Computed values

HSE06 run on diamond cubic silicon [Fd3̄m, No. 227], nitrogen–tin defect pair (Nᵢ–Sn_Si) finished: binding energy Eb (EF at the VBM, positive = bound) = 0.52 eV, binding energy Eb (EF at midgap, positive = bound) = 0.45 eV, binding energy Eb (EF at the CBM, positive = bound) = 0.21 eV, binding energy Eb (neutral defects, positive = bound) = 0.40 eV
HSE06 run on Mg2SiO4 [P-3m1], (0001) surface, ending in half a plane of Mg over O, from the bulk band edges finished: electron affinity χ = -1.40 eV
r2SCAN with HSE06 band edges run on LiZn(CO₃)(OH) [Pmn2₁, No. 31], native lithium interstitial (Liᵢ), under the most favorable growth conditions for the defect (remark: further charges may be stable) finished: defect formation energy of the +1 charge state for EF at the valence band edge = -1.51 eV
r2SCAN run on Os₂NdSi₂(101) [I4/mmm, No. 139], Si termination above Os finished: work function Φ = 4.81 eV
HSE06 run on Bi25GaO39 [P1], Bi vacancy, site 1a at 0.25 0.07 0.58 finished: E(3+/2+) - E_VBM = 0.13 eV, E_CBM - E(3+/2+) = 3.30 eV, E(2+/0) - E_VBM = 1.34 eV, E_CBM - E(2+/0) = 2.08 eV, E(0/3-) - E_VBM = 1.40 eV, E_CBM - E(0/3-) = 2.03 eV
r2SCAN run on Cu₅Pt₆W [Cmmm, No. 65], neutral tungsten monovacancy (VW), W-rich limit finished: formation energy of the unrelaxed defect = 1.38 eV, total magnetic moment change ΔM = 0.0 Bohr magnetons
HSE06 run on cubic zinc indium sulfide [Fd3̄m, No. 227], substitutional fluorine on the sulfur site (FS) finished: E(1+/0) - E_VBM = 2.35 eV, E_CBM - E(1+/0) = 0.01 eV
r2SCAN run on AgSr₄F₁₀(011̄5) [R3̄m, No. 166], 5 F termination above Sr₄Ag finished: magnetization integrated within the sphere around each topmost Ag atom = 0.57 Bohr magnetons
r2SCAN run on Sc2WMn3 [C2/m], (110) surface, ending in Sc over WMn2 and, on the other side, ending in Mn over Sc finished: average surface energy of the two slab faces = 1.96 J m-2, isotropic part of the mean tensile surface stress = 1.2 N/m
r2SCAN with HSE06 band edges run on Cs3Y(PO4)2 [P21], O vacancy, site 2a at 0.43 0.32 0.99 (remark: further charges may be stable) finished: ZPL of the conduction-band-to-defect transition (initial charge state +2) = 3.36 eV, lattice relaxation energy for electron capture by the +2 charge state = 2.59 eV, average phonon energy for electron capture in charge state +2 = 11 meV, lower-bound Huang-Rhys factor for capture of an electron by the defect with charge +2 = 241.5, classical energy barrier to non-radiative electron capture by the defect in charge state +2 = 0.06 eV
r2SCAN run on SnNi₂Sc₂(110) [P4/mbm, No. 127], Sc termination above 2 Sn and, on the other side, Ni termination above Sc₂Ni₂ finished: average surface energy of the two slab faces = 1.60 J m-2, isotropic part of the mean tensile surface stress = 1.2 N/m
r2SCAN run on Ba2MgMoO6 [Fm-3m], Mg and Mo on each other's sites, charge: 0 finished: close anti-site pair energy = 3.42 eV